{"compound": "SiGeO4", "space_group": "C2", "method": "rigid-ion Morse (force field)", "remark": "doubtful: the cell and its end members may not have kept one structure", "excess enthalpy over a mechanical mixture of Ibam SiO₂ and Ibam GeO₂ [meV atom⁻¹]": 14.67}